compound	space group	case	method	remark	surface energy [J/m2]
ScZr5N6	C2/m	(010) surface, 9.6 Å film	LDA	doubtful: it includes the strain energy of another functional's geometry	3.23